Compound	Symmetry	expt.	Functional	Result
thortveitite-type calcium pyroarsenate	-	-	r2SCAN meta-GGA	elastic tensor component C$_{46}$ 18.2 GPa
tetragonal Ba$_2$HfMoO$_6$	I4/mmm	-	r2SCAN+U	elastic tensor component C$_{11}$ 322 GPa; elastic tensor component C$_{12}$ 122 GPa; elastic tensor component C$_{13}$ 86.2 GPa; elastic tensor component C$_{33}$ 322 GPa; elastic tensor component C$_{44}$ 66.3 GPa; elastic tensor component C$_{66}$ 132 GPa
hexagonal TiAs (titanium arsenide)	P6$_3$/mmc	-	r2SCAN meta-GGA	elastic tensor component C$_{11}$ 201 GPa; elastic tensor component C$_{12}$ 78.3 GPa; elastic tensor component C$_{13}$ 93.3 GPa; elastic tensor component C$_{33}$ 217 GPa; elastic tensor component C$_{44}$ 120 GPa
orthorhombic MnAu$_3$	Pmmn	-	r2SCAN meta-GGA	elastic tensor component C$_{44}$ 32.2 GPa; elastic tensor component C$_{55}$ 31.2 GPa; elastic tensor component C$_{66}$ 21.4 GPa
monoclinic BaLa$_2$TeO$_7$	P2$_1$/c	-	r2SCAN meta-GGA	elastic tensor component C$_{44}$ 45.6 GPa; elastic tensor component C$_{55}$ 58.7 GPa; elastic tensor component C$_{66}$ 66.0 GPa; elastic tensor component C$_{15}$ -10.6 GPa; elastic tensor component C$_{25}$ -5.8 GPa; elastic tensor component C$_{35}$ -11.9 GPa
tetragonal Sr$_4$BiSbO	I4mm	-	r2SCAN+rVV10	elastic tensor component C$_{11}$ 91.0 GPa; elastic tensor component C$_{12}$ 22.6 GPa; elastic tensor component C$_{13}$ 23.3 GPa; elastic tensor component C$_{33}$ 60.0 GPa; elastic tensor component C$_{44}$ 25.7 GPa; elastic tensor component C$_{66}$ 36.1 GPa
triclinic RuGe$_4$P$_4$	P1	-	r2SCAN meta-GGA	elastic tensor component C$_{45}$ 11.3 GPa; elastic tensor component C$_{46}$ -13.4 GPa; elastic tensor component C$_{56}$ -1.3 GPa
rhombohedral Sc$_2$HfFe$_9$	R-3m	-	r2SCAN meta-GGA	elastic tensor component C$_{11}$ 240 GPa; elastic tensor component C$_{12}$ 82.9 GPa; elastic tensor component C$_{13}$ 78.1 GPa; elastic tensor component C$_{33}$ 259 GPa; elastic tensor component C$_{44}$ 67.3 GPa; elastic tensor component C$_{14}$ 7.7 GPa
C4H4O4	Pc	-	r2SCAN+rVV10	elastic tensor component C$_{44}$ 16.5 GPa; elastic tensor component C$_{55}$ 13.1 GPa; elastic tensor component C$_{66}$ 6.4 GPa; elastic tensor component C$_{15}$ 2.3 GPa; elastic tensor component C$_{25}$ 5.7 GPa; elastic tensor component C$_{35}$ 6.9 GPa
MnNb4O12	P1	-	r2SCAN+U	elastic tensor component C$_{44}$ 47.3 GPa; elastic tensor component C$_{55}$ 50.0 GPa; elastic tensor component C$_{66}$ 65.5 GPa; elastic tensor component C$_{14}$ 7.5 GPa; elastic tensor component C$_{15}$ -1.0 GPa; elastic tensor component C$_{16}$ -0.1 GPa
tetragonal La$_3$CuZn$_2$	P4/mmm	-	r2SCAN meta-GGA	elastic tensor component C$_{11}$ 76.4 GPa; elastic tensor component C$_{12}$ 41.2 GPa; elastic tensor component C$_{13}$ 38.6 GPa; elastic tensor component C$_{33}$ 74.4 GPa; elastic tensor component C$_{44}$ 28.6 GPa; elastic tensor component C$_{66}$ 33.1 GPa
triclinic C$_{10}$H$_{16}$CdN$_2$O$_4$S$_4$	P-1	-	r2SCAN+rVV10	elastic tensor component C$_{24}$ -2.8 GPa; elastic tensor component C$_{25}$ 0.9 GPa; elastic tensor component C$_{26}$ -1.8 GPa; elastic tensor component C$_{34}$ -3.6 GPa; elastic tensor component C$_{35}$ -2.3 GPa; elastic tensor component C$_{36}$ 1.7 GPa
tetragonal Fe$_2$CoZnN	P4/mmm	-	r2SCAN meta-GGA	elastic tensor component C$_{11}$ 376 GPa; elastic tensor component C$_{12}$ 110 GPa; elastic tensor component C$_{13}$ 107 GPa; elastic tensor component C$_{33}$ 363 GPa; elastic tensor component C$_{44}$ 76.6 GPa; elastic tensor component C$_{66}$ 52.4 GPa
cubic V$_3$Mo$_5$	Im-3m	-	r2SCAN meta-GGA	elastic tensor component C$_{11}$ 441 GPa; elastic tensor component C$_{12}$ 154 GPa; elastic tensor component C$_{44}$ 71.6 GPa
tetragonal pentatantalum trisilicide	-	-	r2SCAN meta-GGA	elastic tensor component C$_{11}$ 437 GPa; elastic tensor component C$_{12}$ 148 GPa; elastic tensor component C$_{13}$ 123 GPa; elastic tensor component C$_{33}$ 372 GPa; elastic tensor component C$_{44}$ 100 GPa; elastic tensor component C$_{66}$ 150 GPa
monoclinic Y$_2$Mg$_3$Ru$_2$	C2/m	-	r2SCAN meta-GGA	elastic tensor component C$_{11}$ 92.6 GPa; elastic tensor component C$_{12}$ 51.8 GPa; elastic tensor component C$_{13}$ 53.8 GPa; elastic tensor component C$_{22}$ 107 GPa; elastic tensor component C$_{23}$ 51.3 GPa; elastic tensor component C$_{33}$ 77.5 GPa
tetragonal Ni$_7$AlAs$_2$	I4/mmm	-	r2SCAN meta-GGA	elastic tensor component C$_{11}$ 244 GPa; elastic tensor component C$_{12}$ 139 GPa; elastic tensor component C$_{13}$ 158 GPa; elastic tensor component C$_{33}$ 232 GPa; elastic tensor component C$_{44}$ 103 GPa; elastic tensor component C$_{66}$ 95.7 GPa
monoclinic C$_8$H$_{10}$O$_5$	P2$_1$	-	r2SCAN+rVV10	elastic tensor component C$_{44}$ 8.8 GPa; elastic tensor component C$_{55}$ 9.5 GPa; elastic tensor component C$_{66}$ 6.7 GPa; elastic tensor component C$_{15}$ -3.4 GPa; elastic tensor component C$_{25}$ -0.2 GPa; elastic tensor component C$_{35}$ 1.2 GPa
AlAs (aluminum arsenide)	-	C11 = 119.9 GPa (zincblende), C12 = 57.5 GPa (zincblende), C44 = 59.4 GPa (cubic, 298 K)	r2SCAN meta-GGA	elastic tensor component C$_{11}$ 117 GPa; elastic tensor component C$_{12}$ 55.4 GPa; elastic tensor component C$_{44}$ 58.3 GPa
monoclinic LiSr$_3$MoO$_6$	C2/c	-	r2SCAN+U	elastic tensor component C$_{11}$ 172 GPa; elastic tensor component C$_{12}$ 58.1 GPa; elastic tensor component C$_{13}$ 72.5 GPa; elastic tensor component C$_{22}$ 185 GPa; elastic tensor component C$_{23}$ 78.9 GPa; elastic tensor component C$_{33}$ 152 GPa
monoclinic MnRh$_2$Zn$_6$	C2/m	-	r2SCAN meta-GGA	elastic tensor component C$_{11}$ 162 GPa; elastic tensor component C$_{12}$ 113 GPa; elastic tensor component C$_{13}$ 107 GPa; elastic tensor component C$_{22}$ 166 GPa; elastic tensor component C$_{23}$ 123 GPa; elastic tensor component C$_{33}$ 169 GPa
trigonal Ba$_7$Cu$_3$H$_{17}$	P31c	-	r2SCAN meta-GGA	elastic tensor component C$_{11}$ 49.8 GPa; elastic tensor component C$_{12}$ 19.0 GPa; elastic tensor component C$_{13}$ 22.3 GPa; elastic tensor component C$_{33}$ 70.7 GPa; elastic tensor component C$_{44}$ 15.8 GPa; elastic tensor component C$_{15}$ -0.4 GPa
monoclinic Ce(TeO$_3$)$_2$	P2$_1$/c	-	r2SCAN meta-GGA	elastic tensor component C$_{44}$ 32.3 GPa; elastic tensor component C$_{55}$ 21.1 GPa; elastic tensor component C$_{66}$ 25.1 GPa; elastic tensor component C$_{15}$ 8.3 GPa; elastic tensor component C$_{25}$ 2.9 GPa; elastic tensor component C$_{35}$ -2.7 GPa
La3Au4In7	C2/m	-	r2SCAN meta-GGA	elastic tensor component C$_{46}$ -1.4 GPa